Calculated properties

MgVFe4 in F-43m; DFT-r2SCAN (remark: doubtful); density 6.175 g/cm³; mean distance to the nearest neighbour 2.550 Å; lattice constant a 6.849 Å; mean distance from the V site to its 16 nearest neighbours 2.872 Å
Ge5S4Se in C2/m; DFT-PBEsol; density 4.855 g/cm³; mean distance to the nearest neighbour 2.664 Å; lattice constant a 12.62 Å; lattice constant b 3.808 Å; lattice constant c 9.327 Å; β of the conventional cell 119.5 °
LiNO2 in Imm2; DFT-r2SCAN; density 2.211 g/cm³; mean distance to the nearest neighbour 1.496 Å; lattice constant a 3.132 Å; lattice constant b 5.053 Å; lattice constant c 5.024 Å; mean distance from the Li site to its 7 nearest neighbours 2.240 Å
tetragonal Cs2NbF4 in I4/mmm, #139; DFT-r2SCAN; density 5.162 g/cm³; mean distance to the nearest neighbour 2.427 Å; lattice constant a 4.337 Å; lattice constant c 14.87 Å; mean distance from the Nb site to its 6 nearest neighbours 2.182 Å
Pt5Rh in P4/mmm; DFT-r2SCAN; density 19.86 g/cm³; mean distance to the nearest neighbour 2.741 Å; lattice constant a 2.764 Å; lattice constant c 11.80 Å; mean distance from the Rh site to its 12 nearest neighbours 2.733 Å
GaBN2 in P-4m2; DFT-r2SCAN; density 5.349 g/cm³; mean distance to the nearest neighbour 1.708 Å; mean distance from B to its 4 nearest neighbours 1.645 Å; mean distance from Ga to its 4 nearest neighbours 1.898 Å
tetragonal Cs2MoOF5 in I4mm, #107; DFT-HSE06; density 3.909 g/cm³; mean distance to the nearest neighbour 2.182 Å; lattice constant a 6.589 Å; lattice constant c 9.252 Å; mean distance from the F site to its first shell of neighbours 1.967 Å
rhombohedral MgLaNS in R3m, #160; DFT-r2SCAN; density 4.737 g/cm³; mean distance to the nearest neighbour 2.494 Å; lattice constant a 3.754 Å; lattice constant c 18.04 Å; mean distance from the Mg site to its 6 nearest neighbours 2.576 Å
tetragonal MnFeTe2 in P-4m2, #115; rVV10 (remark: doubtful: the cells may be in different spin or electronic states, so their differences needn't come from the stated change); density 6.734 g/cm³; mean distance to the nearest neighbour 2.601 Å; lattice constant a 3.705 Å; lattice constant c 6.575 Å; mean distance from the Te site to its 4 nearest neighbours 2.601 Å
rhombohedral ordered Cd0.5Mg0.5S0.75Te0.25 in R3m, #160; DFT-r2SCAN; density 3.933 g/cm³; mean distance to the nearest neighbour 2.520 Å; lattice constant a 4.196 Å; lattice constant c 41.31 Å; mean distance from the Mg site to its 4 nearest neighbours 2.502 Å
orthorhombic ordered HgS0.75Se0.25 in Pmm2, #25; DFT-r2SCAN; density 7.548 g/cm³; mean distance to the nearest neighbour 2.579 Å; lattice constant a 4.234 Å; lattice constant b 8.479 Å; lattice constant c 5.990 Å; mean distance from the Hg site to its 4 nearest neighbours 2.595 Å
Li3TaSSe3 in R3m; DFT-r2SCAN; density 3.256 g/cm³; mean distance to the nearest neighbour 2.401 Å; lattice constant a 8.671 Å; lattice constant c 11.06 Å; mean distance from the Li site to its 4 nearest neighbours 2.603 Å
tetragonal AuAgBi4 in P4/mmm, #123; DFT-PBEsol; density 11.22 g/cm³; mean distance to the nearest neighbour 3.012 Å; lattice constant a 4.930 Å; lattice constant c 6.946 Å; mean distance from the Bi site to its 10 nearest neighbours 3.295 Å
tetragonal YSi2TaO8 in I-4m2, #119; DFT-r2SCAN; density 5.707 g/cm³; mean distance to the nearest neighbour 1.715 Å; lattice constant a 6.671 Å; lattice constant c 5.938 Å; mean distance from the Y site to its 8 nearest neighbours 2.285 Å
CuPO4 in I-4; DFT-r2SCAN; density 3.694 g/cm³; mean distance to the nearest neighbour 1.590 Å; lattice constant a 5.515 Å; lattice constant c 4.685 Å; mean distance from the P site to its 4 nearest neighbours 1.540 Å
rhombohedral V2ZnN in R-3m, #166; DFT-r2SCAN; density 6.538 g/cm³; mean distance to the nearest neighbour 2.161 Å; lattice constant a 2.861 Å; lattice constant c 19.48 Å; mean distance from the V site to its 3 nearest neighbours 1.974 Å
trigonal Ta3TiC2 in P-3m1, #164; DFT-r2SCAN; density 12.50 g/cm³; mean distance to the nearest neighbour 2.174 Å; lattice constant a 6.189 Å; lattice constant c 4.923 Å; mean distance from Ti to its 3 nearest neighbours 2.175 Å; mean distance from Ta to its 3 nearest neighbours 2.177 Å
Sr2PdPtGe6 in Amm2; DFT-PBEsol; density 7.484 g/cm³; mean distance to the nearest neighbour 2.645 Å; lattice constant a 6.309 Å; lattice constant b 6.351 Å; lattice constant c 10.11 Å; mean distance from Pd to its 5 nearest neighbours 2.490 Å
orthorhombic CdSnBiSb in I212121, #24; DFT-r2SCAN; density 6.386 g/cm³; mean distance to the nearest neighbour 2.852 Å; lattice constant a 6.584 Å; lattice constant b 6.718 Å; lattice constant c 13.21 Å; mean distance from the Bi site to its 4 nearest neighbours 2.916 Å
rhombohedral Ga4NP2Bi in R3m, #160; DFT-r2SCAN; density 5.728 g/cm³; mean distance to the nearest neighbour 2.257 Å; lattice constant a 3.824 Å; lattice constant c 38.72 Å; mean distance from the Bi site to its 4 nearest neighbours 2.672 Å
orthorhombic Pt5ZnAl2 in Cmmm, #65; DFT-r2SCAN; density 15.70 g/cm³; mean distance to the nearest neighbour 2.632 Å; lattice constant a 7.347 Å; lattice constant b 7.988 Å; lattice constant c 3.947 Å; mean distance from the Pt site to its 12 nearest neighbours 2.746 Å
LaPdZn2Si in I4mm; DFT-r2SCAN; density 7.064 g/cm³; mean distance to the nearest neighbour 2.626 Å; lattice constant a 4.200 Å; lattice constant c 10.77 Å; mean distance from the Zn site to its 4 nearest neighbours 2.571 Å
AuCdCuZn in F-43m; DFT-r2SCAN; density 11.68 g/cm³; mean distance to the nearest neighbour 2.725 Å; lattice constant a 6.293 Å; mean distance from the Cd site to its 8 nearest neighbours 2.725 Å
rhombohedral ZnBi2TiO6 in R3, #146; DFT-r2SCAN; density 8.153 g/cm³; mean distance to the nearest neighbour 2.003 Å; lattice constant a 5.616 Å; lattice constant c 14.03 Å; mean distance from the Ti site to its 6 nearest neighbours 1.992 Å